Calculated properties

Q: What does LAK give for cubic Laves phase GdFe2?
A: The volume is 18.3 Å³/atom.

Task: estimate the PBE result for RbInS2 in C2/c.
Answer: energy of formation -0.97 eV/atom

When CaSi2B2O8 (Pnma) is measured, the refractive index is 1.633 (danburite, at 589 nm) and the size of the birefringence is 0.006 (danburite, single crystal, at 589 nm).
Task: estimate the PBE0 result for danburite (CaSi2B2O8) (remark: of the electrons alone, at long wavelengths).
Answer: refractive index 1.62 and birefringence 0.00563

In the lab, KF (Fm-3m) shows a refractive index of 1.352 (single crystal, at 589 nm, 298 K).
Q: What does r2SCAN give for carobbiite (KF) (crystal structure from r2SCAN with D4 dispersion) (remark: of the electrons alone, at long wavelengths)?
A: The refractive index is 1.39 and the birefringence is 0.000.